Computed values

Task: estimate the PBEsol result for orthorhombic YRe2SiC (Cmcm, orthorhombic) (remark: doubtful: it includes the strain energy of another functional's geometry).
Answer: heat of formation -0.5 eV atom⁻¹

Task: estimate the MACE-MPA-0 (machine-learned potential) result for orthorhombic B4N3P (Imm2, orthorhombic) (remark: doubtful: it includes the strain energy of another functional's geometry).
Answer: heat of formation -0.6 eV atom⁻¹

Q: What does MACE-MPA-0 (machine-learned potential) give for Cd5HgTe6 (P3m1)?
A: The heat of formation is -0.4 eV atom⁻¹.

Task: estimate the PET-OMat-S (machine-learned potential) result for monoclinic Ni-Ag-Sn compound Ni3Ag3Sn2 (Pm, monoclinic).
Answer: heat of formation 0.0 eV atom⁻¹

Task: estimate the MACE-MPA-0 (machine-learned potential) result for tetragonal RbLaAu4O8 (rubidium lanthanum gold oxide) (I-4, tetragonal).
Answer: heat of formation -1.1 eV atom⁻¹

Q: What does MACE-MPA-0 (machine-learned potential) give for orthorhombic BAlAsSb (Pmm2, orthorhombic)?
A: The heat of formation is 0.1 eV atom⁻¹.

Task: estimate the PBE result for trigonal PbCdS2 (lead cadmium sulfide) (P3m1, trigonal).
Answer: heat of formation -0.5 eV atom⁻¹

Task: estimate the SevenNet-0 (machine-learned potential) result for rhombohedral CdHgSeTe (R3m, rhombohedral).
Answer: heat of formation -0.4 eV atom⁻¹

Q: What does PBEsol give for hexagonal Mn-Co compound MnCo (P-6m2, hexagonal)?
A: The heat of formation is 0.0 eV atom⁻¹.

Task: estimate the PBEsol result for NaMoO3 (Pm-3m) (remark: doubtful: it includes the strain energy of another functional's geometry).
Answer: heat of formation -2.1 eV atom⁻¹

Q: What does r2SCAN give for orthorhombic TaNbMo2P4 (tantalum niobium molybdenum phosphide) (Pmm2, orthorhombic)?
A: The heat of formation is -0.9 eV atom⁻¹.

Task: estimate the MS2 result for Mg6SeSTe4 (C222) (remark: doubtful: it includes the strain energy of another functional's geometry).
Answer: heat of formation -1.1 eV atom⁻¹

Q: What does LDA give for monoclinic Nb2AsP (Cm, monoclinic)?
A: The heat of formation is -0.9 eV atom⁻¹.

Q: What does revTPSS give for trigonal VTa5C6 (vanadium tantalum carbide) (P-3m1, trigonal) (remark: doubtful: it includes the strain energy of another functional's geometry)?
A: The heat of formation is -0.7 eV atom⁻¹.

Task: estimate the PBEsol result for tetragonal Bi2TiAlO6 (bismuth titanium aluminum oxide) (P4/mmm, tetragonal).
Answer: heat of formation -2.1 eV atom⁻¹

Task: estimate the PBE+U result for La8CoNi3O17 (C2).
Answer: heat of formation -3.0 eV atom⁻¹